DFT results

BaSrNbZrO6 (space group Pmmm) by SevenNet-0 (machine-learned potential) -> formation energy -3.00 eV/atom
WMoIrPt (space group Pmm2) by GGA-PBE (remark: doubtful: it includes the strain energy of another functional's geometry) -> formation energy -0.30 eV/atom
NbRe₂ (space group P3̄m1) by GGA-PBEsol -> formation energy 0.13 eV/atom
copper(I) telluride (Cu₂Te) (space group Cmcm) by GGA-PBE -> formation energy 0.10 eV/atom [experiment: Cu2Te (phase not stated): formation enthalpy = -10 kcal/mol (298 K)]
La₃LuO₆ (space group R3̄) by WC (remark: doubtful: it includes the strain energy of another functional's geometry) -> formation energy -3.52 eV/atom
Ge₄S₅Se₃ (space group P3m1) by PBE+D3(BJ) -> formation energy -0.28 eV/atom
In₆AlP₄As₃ (space group R3m) by MACE-MPA-0 (machine-learned potential) -> formation energy -0.27 eV/atom
Ti4Cr4CN7 (space group Amm2) by GGA-PBEsol -> formation energy -1.14 eV/atom
Ca4BiSbO (space group I4mm) by GGA-PBE (remark: doubtful: it includes the strain energy of another functional's geometry) -> formation energy -1.57 eV/atom
Ti₂IrCo₅ (space group Amm2) by GGA-PBEsol -> formation energy -0.32 eV/atom
CdCaO2 (space group P-4m2) by r²SCAN (remark: doubtful: it includes the strain energy of another functional's geometry) -> formation energy -2.10 eV/atom
CsSr₂AsCl₂ (space group P6̄m2) by r²SCAN -> formation energy -1.94 eV/atom
Mg₃ZnO₄ (space group Pm3̄m) by GGA-PBEsol -> formation energy -2.47 eV/atom
iron(II) sulfide (FeS) (space group P4/nmm) by r²SCAN+rVV10 (remark: doubtful: it includes the strain energy of another functional's geometry) -> formation energy -0.36 eV/atom [experiment: FeS (α, P-62c): formation enthalpy = -95.35 kJ/mol (298 K)]
Hf₂ZrTiN₄ (space group Cm) by PET-OMat-S (machine-learned potential) -> formation energy -1.79 eV/atom
LiAgS (space group F4̄3m) by GGA-PBEsol -> formation energy -0.69 eV/atom
Ta₆ZrC₇ (space group Immm) by PET-OMAD-S (machine-learned potential) -> formation energy -0.74 eV/atom
GaB₃N₂As₂ (space group R3m) by GGA-PBEsol -> formation energy -0.05 eV/atom
PbSi₂S (space group Cm) by r²SCAN+rVV10 (remark: doubtful: it includes the strain energy of another functional's geometry) -> formation energy 0.06 eV/atom
LiLu₂ZnIn₂ (space group P6̄m2) by PET-OMat-S (machine-learned potential) -> formation energy -0.34 eV/atom
HfZrWNb₂N₅ (space group Imm2) by PW91 (remark: doubtful: it includes the strain energy of another functional's geometry) -> formation energy -1.11 eV/atom
RbCuTiN₂ (space group P4̄m2) by PET-OMAD-S (machine-learned potential) -> formation energy -0.65 eV/atom
Ag3In3Sn2 (space group Pmm2) by r²SCAN -> formation energy 0.11 eV/atom
TiCrC (space group R3m) by GGA-PBEsol -> formation energy -0.41 eV/atom